Simulation summary

r2SCAN molecular dynamics gives a recoiling Al atom in aluminum antimonide (F4̄3m) (bonded to 4 Sb, 144-atom cell at 0 K, kicked along [0.27 -0.77 1], 48° from pointing at a bonded neighbour, on a line that passes 1.1 Å from the Al atom 4.2 Å ahead, one trajectory after a recoil of 9.95 eV) a kinetic energy of the struck atom (at 405.86 fs) of 0.21 eV and a kinetic energy of the struck atom (at 610.39 fs) of 0.21 eV.
r2SCAN on PBEsol geometries gives randomly placed Mo atoms on Al sites in copper dialuminide (I4/mcm) (2.9 per 100 lattice sites, or 4% of the Al sites) a rough share of the projected density of states at the Fermi level (on Cu) of 44 %, a rough share of the projected density of states at the Fermi level (on Al) of 33 % and a rough share of the projected density of states at the Fermi level (on Mo) of 23 %.